When vanadium at the nickel position in Ni2In3 (P-3m1) (1 in 12) is calculated with DFT-HSE06, the density of states within about 0.4 eV of the Fermi level is 0.286 states/eV per atom, the spin polarisation near the Fermi level is 5.97 % and the largest spin moment on one atom is 2.849 μB.
We ran DFT-r2SCAN on rhodium at the iridium position (Rh_Ir) in Ca2IrInN (P4/mmm) (1 in 6) and found that its density of states within about 0.4 eV of the Fermi level is 0.434 states/eV per atom.
We ran DFT-r2SCAN on silver at the titanium position (Ag_Ti) in Hf2Nb2TiC5 (R3m) (1 in 4) and found that its density of states within about 0.4 eV of the Fermi level is 0.324 states/eV per atom.
When Nb2SiSTe (P3m1) is calculated with r2SCAN+D3(BJ), the density of states within about 0.4 eV of the Fermi level is 0.354 states/eV per atom.
We ran DFT-r2SCAN on Ti5TaAl6 (Cmmm) and found that its density of states within about 0.4 eV of the Fermi level is 0.708 states/eV per atom.
We ran DFT-r2SCAN on RhNi3Cu3 (Cm) and found that its density of states within about 0.4 eV of the Fermi level is 0.813 states/eV per atom, its spin polarisation near the Fermi level is -52.56 % and its largest spin moment on one atom is 0.852 μB.
When a neutral tellurium-site vacancy (V_Te) (site 1 of 2) in La6AsP2Te3 (P-1) (36-atom cell) is calculated with AM05, the density of states within about 0.4 eV of the Fermi level is 0.496 states/eV per atom.
When neutral antisite scandium on the gold sublattice (Sc_Au) in Sc2PdAu (P4/mmm) (32-atom cell) is calculated with DFT-HSE06, the density of states within about 0.4 eV of the Fermi level is 0.526 states/eV per atom.
When a neutral Co vacancy (12-fold site) in Mg2LaCo9 (C2/m) (36-atom cell) is calculated with DFT-r2SCAN, the density of states within about 0.4 eV of the Fermi level is 0.768 states/eV per atom, the spin polarisation near the Fermi level is -59.40 %, the net spin moment of the cell is 40.69 μB and the largest spin moment on one atom is 1.923 μB.
We ran DFT (LDA) on Ti3MoNi2 (P4/mmm) and found that its density of states within about 0.4 eV of the Fermi level is 1.108 states/eV per atom.
When nitrogen at the carbon position (N_C) in Mo5Ge3C (P63/mcm) (1 in 4) is calculated with DFT-HSE06, the density of states within about 0.4 eV of the Fermi level is 0.499 states/eV per atom.
We ran DFT-PBEsol on a neutral V-on-Sb antisite in Ti6VSb2 (P-62m) (27-atom cell) and found that its density of states within about 0.4 eV of the Fermi level is 1.104 states/eV per atom.
When Mo4Mn5CrFe2 (C2/m) is calculated with DFT-PBEsol (remark: doubtful: the average over energy may be far from the value at the Fermi level itself, and can even change the other way), the density of states within about 0.4 eV of the Fermi level is 1.239 states/eV per atom.
When a neutral cobalt-site vacancy (V_Co) in ScCoPdAl (F-43m) (32-atom cell) is calculated with DFT-PBEsol, the density of states within about 0.4 eV of the Fermi level is 0.571 states/eV per atom, the spin polarisation near the Fermi level is 1.98 %, the net spin moment of the cell is 4.355 μB and the largest spin moment on one atom is 0.729 μB.
We ran vdW-DF3-opt1 on ZrCo6Ge6 (Immm) and found that its density of states within about 0.4 eV of the Fermi level is 0.714 states/eV per atom.
When Ag substituting for Ti in TiW7 (P-4m2) (1 in 4) is calculated with r2SCAN+SOC, the density of states within about 0.4 eV of the Fermi level is 0.584 states/eV per atom.
When TiVRuSn (F-43m) is calculated with DFT-r2SCAN, the density of states within about 0.4 eV of the Fermi level is 0.199 states/eV per atom, the spin polarisation near the Fermi level is -74.27 % and the largest spin moment on one atom is 2.398 μB.
We ran r2SCAN+SOC on gallium at the silicon position (Ga_Si) (site 1 of 2) in Hf2MoPtSi2 (Pmc21) (1 in 8) and found that its density of states within about 0.4 eV of the Fermi level is 0.591 states/eV per atom.
When gallium at the zinc position (Ga_Zn) in Cu4Zn3 (R-3) (1 in 12) is calculated with DFT-PBEsol, the density of states within about 0.4 eV of the Fermi level is 0.265 states/eV per atom.
We ran DFT (LDA) on Heusler NbRu2Al and found that its density of states within about 0.4 eV of the Fermi level is 0.126 states/eV per atom.
We ran optB88-vdW on ZrTi2Fe3 (P4/mmm) and found that its density of states within about 0.4 eV of the Fermi level is 0.581 states/eV per atom.
When Ta4Al3 (P6/mmm) is calculated with DFT-PBEsol, the density of states within about 0.4 eV of the Fermi level is 0.750 states/eV per atom.
When silver at the ruthenium position (Ag_Ru) in Zr2RuPd (P4/mmm) (1 in 8) is calculated with DFT-HSE06, the density of states within about 0.4 eV of the Fermi level is 0.669 states/eV per atom.
We ran DFT-PBEsol on Cr substituting for Al (6-fold site) in δ-Pd2Al3 (P-3m1) (1 in 27) and found that its density of states within about 0.4 eV of the Fermi level is 0.294 states/eV per atom, its spin polarisation near the Fermi level is 15.94 %, its net spin moment of the cell is 3.923 μB and its largest spin moment on one atom is 3.367 μB.